First-principles data

SnV2S6 [C2/m], spins ferromagnetic by r²SCAN+D3(BJ) -> magnetic moment 0.22 μB per atom
NiLi2CuO4 [P2/m, No. 10] by BEEF-vdW -> density of electronic states g(E) within roughly 0.2 eV on either side of the Fermi level 0.509 states/eV per atom, spin polarization near the Fermi level 1.30 %, maximum atom-resolved spin moment 0.751 Bohr magnetons
Pd3AuIn5Sn3 [Cm, No. 8] by DFT-r2SCAN -> density of electronic states g(E) within roughly 0.4 eV on either side of the Fermi level 0.334 states/eV per atom
Mg2HgZnS4 [I-42m, No. 121], strained +0.75% in shear between [100] and [001] by DFT-HSE06 -> theoretical minimum direct energy gap 2.811 eV, hole effective mass mh* harmonically averaged over directions 0.510 m_0, E_strain 0.130 meV per atom, shear stress component 0.244 GPa